{"compound": "hexagonal Zr2Fe3Ga", "space_group": "#194", "method": "r2SCAN", "bulk modulus [GPa]": 134}
{"compound": "hexagonal Zr2Se", "space_group": "#194", "method": "r2SCAN", "bulk modulus [GPa]": 112}
{"compound": "orthorhombic CuGePSe", "space_group": "#29", "method": "r2SCAN", "bulk modulus [GPa]": 77}
{"compound": "monoclinic Zr6C5", "space_group": "#12", "method": "r2SCAN", "bulk modulus [GPa]": 192}